| Formula | Space group | Theory | CIELAB lightness L* | CIELAB red-green coordinate a* | CIELAB b* (+ yellow, − blue) | C* (CIELAB color) |
|---|---|---|---|---|---|---|
| Al5PtRhLa | Imm2 | r2SCAN | 79 | -1 | 2 | 2 |